Simulation summary

## TiRu(110) deposited on GdTaO$_4$(010)
r2SCAN+rVV10 results
shortest distance across: 2.07 Å
interface dipole: 0.73 eV

## Ge–Zn$_{0.625}$Cd$_{0.375}$S heterointerface (substrate: Ge(110))
HSE06+SOC results
remark: this method failed a lab check: barrier for electrons
electron barrier from the first layer into the second: -0.172 eV

## PbZrO3/Ba0.5Sr0.5Zr0.25Sn0.75O3 on Ba0.5Sr0.5Zr0.25Sn0.75O3(001)
a dielectric-dependent hybrid+SOC results
remark: this method failed a lab check: barrier for electrons
electron barrier from the first layer into the second: 0.099 eV

## PbSe(110)/GdAlO$_3$(001) heterostructure
r2SCAN+rVV10 with HSE06 band edges results
remark: 4f levels left out
valence offset (film less substrate): 2.89 eV

## Cmcm InBr(010) on P-4m2 AlInAs2(100) [zincblende (110)]
r2SCAN+rVV10 with HSE06 band edges results
valence offset (film less substrate): 0.24 eV
conduction offset (film less substrate): 0.15 eV

## ZrN(100) on RbHoS$_2$(10$\bar{1}$1)
r2SCAN+rVV10 with HSE06 band edges results
remark: this method failed a lab check: a barrier's change between two metals on one substrate; 4f levels left out
electron barrier: 0.13 eV
hole barrier: 3.02 eV

## substitutional Se on the As site at the Ag(110)/GaAs(110) interface, at a coverage of 2.2 × 10¹⁴ atoms cm⁻²
HSE06 hybrid DFT results
remark: a lone dopant may differ; an idealized interface; the same calculation in r2SCAN failed its lab check on Si and Ge
electron barrier: 0.79 eV
hole barrier: 0.56 eV

## MoAl$_5$/AlGaN$_2$(0001) interface
r2SCAN with HSE06 band edges results
remark: this method failed its lab check
electron barrier: 1.01 eV
hole barrier: 3.17 eV

## CdSnAs$_2$(100) deposited on cubic CuI(100), fit 2
r2SCAN+rVV10 results
work of separation: 0.83 J/m²
shortest distance across: 2.31 Å
interface dipole: -0.58 eV

## V on β-Ga2O3(100)
r2SCAN with HSE06 band edges results
remark: this method failed its lab check
electron barrier: 0.03 eV
hole barrier: 4.16 eV

## BP(110) (zinc blende structure) with an In(101) overlayer
r2SCAN+rVV10 with HSE06 band edges results
electron barrier: 1.45 eV

## LaH$_2$(110) deposited on Sc$_2$O$_3$(110)
r2SCAN+rVV10 results
shortest distance across: 2.09 Å
interface dipole: -0.09 eV

## Sc/6H-SiC(000$\bar{1}$) interface
r2SCAN with HSE06 band edges results
remark: this method failed its lab check
electron barrier: 0.80 eV
hole barrier: 2.10 eV

## TeO$_2$(110)/LaVO$_4$(001) heterostructure
r2SCAN+rVV10 with HSE06 band edges results
valence offset (film less substrate): 1.55 eV
conduction offset (film less substrate): 0.56 eV

## largely disordered Tl3Ru on amorphous Al2O3 with 7 O/nm² between them
r2SCAN meta-GGA results
remark: a learned potential made the glass; this method failed its lab check
effective work function: 5.385 eV

## monolayer WSSe stacked on monolayer Mo$_{0.5}$W$_{0.5}$S$_2$
r2SCAN+rVV10 with HSE06 band edges results
remark: this method failed a lab check: barrier for holes
hole barrier from the lower sheet into the upper: -0.794 eV

## AgTaO$_3$–LaGaO$_3$ heterointerface (substrate: AgTaO$_3$(001))
a dielectric-dependent hybrid+SOC results
hole barrier from the first layer into the second: 0.632 eV
calculated first layer's gap: 3.324 eV
calculated second layer's gap: 5.692 eV

## BaPdS$_2$(110) deposited on WS$_2$(0001)
r2SCAN+rVV10 results
work of separation: 0.38 J/m²
shortest distance across: 3.32 Å
interface dipole: -0.82 eV

## P63mc AlN(11-20) on Pbcn BiVO4(010)
r2SCAN+rVV10 results
work of separation: 2.12 J/m²
shortest distance across: 1.79 Å
interface dipole: -1.08 eV

## Bi substituting for Ge or Si at the Ge/Si(110) heterointerface, at a coverage of 1.59 × 10¹⁴ atoms cm⁻²
r2SCAN meta-GGA results
segregation energy (from the interior of Si): -0.01 eV
segregation energy (from the interior of Ge): 0.02 eV
partition energy (inside Ge less inside Si): -0.03 eV

## Mg(10$\bar{1}$0) on Sr$_2$Si(100)
r2SCAN+rVV10 with HSE06 band edges results
remark: this method failed a lab check: a barrier's change between two metals on one substrate
electron barrier: 0.13 eV
hole barrier: 0.66 eV

## YRh5 on GaSb(001)
r2SCAN meta-GGA results
interface energy: -0.87 J/m²

## Ca$_3$PN(110) deposited on NaTmS$_2$(10$\bar{1}$4)
r2SCAN+rVV10 results
work of separation: 0.91 J/m²
shortest distance across: 2.13 Å
interface dipole: -1.27 eV

## PbSe(110)/YScO$_3$(100) heterostructure
r2SCAN+rVV10 with HSE06 band edges results
valence offset (film less substrate): 2.68 eV

## Pt$_2$Si(112) deposited on RhSi(110)
r2SCAN+rVV10 results
work of separation: 2.69 J/m²
shortest distance across: 2.26 Å
contact potential: 0.21 eV

## tetragonal YSi$_2$(101) deposited on BaCu$_2$Se$_2$(001)
r2SCAN+rVV10 results
shortest distance across: 2.30 Å
interface dipole: -1.42 eV

## NbIr(101) on tetragonal GeO$_2$(110)
r2SCAN+rVV10 with HSE06 band edges results
remark: this method failed a lab check: a barrier's change between two metals on one substrate
electron barrier: 0.20 eV
hole barrier: 3.55 eV

## crystalline Mo$_3$NbN$_4$ deposited on a-HfO$_2$, with 7 interfacial O atoms per nm²
r2SCAN meta-GGA results
remark: a learned potential made the glass
work function of the parted electrode: 6.249 eV

## K0.5Na0.5TaO3/BaTiO3 on AgSbO3(001)
a dielectric-dependent hybrid+SOC results
hole barrier from the first layer into the second: -0.480 eV
calculated first layer's gap: 4.013 eV
calculated second layer's gap: 3.203 eV

## a-Mg$_{0.6}$Sc$_{0.4}$O$_{1.2}$ gate dielectric on GaN
dielectric-dependent PBE0 results
remark: a learned potential made the glass
calculated insulator gap: 5.869 eV

## carbon sitting on germanium or silicon sites where the SiO$_2$ layer meets the underlying Si$_{0.5}$Ge$_{0.5}$(001), at a coverage of 1.62 × 10¹⁴ atoms cm⁻²
HSE06 hybrid DFT results
remark: energies inside the oxide are probably several eV too high; an idealized interface; this method failed its lab check
energy relative to the main interface site (in place of Si, in the interior of Si0.5Ge0.5): 0.96 eV
energy relative to the main interface site (in place of Ge, in the second atomic layer of Si0.5Ge0.5): 0.00 eV
energy relative to the main interface site (in place of Si, in the interior of SiO2): 5.05 eV

## ReO$_3$/Si(111) interface
r2SCAN with HSE06 band edges results
remark: this method failed its lab check
electron barrier: 0.50 eV
hole barrier: 0.62 eV